First-principles data

According to MACE-MPA-0 (machine-learned potential), hexagonal ZnMoN2 (P6_3/mmc, hexagonal) has a volume per atom of 10 Å³ per atom. At the DFT-r2SCAN level, tetragonal Mg4GaSn (P4/mmm, tetragonal) shows a volume per atom of 24 Å³ per atom. According to DFT-r2SCAN, rhombohedral Sn6Si3Ge (R3m, rhombohedral) has a volume per atom of 29 Å³ per atom. At the DFT-r2SCAN level, tetragonal LaRuCoB2 (I-4m2, tetragonal) shows a volume per atom of 15 Å³ per atom.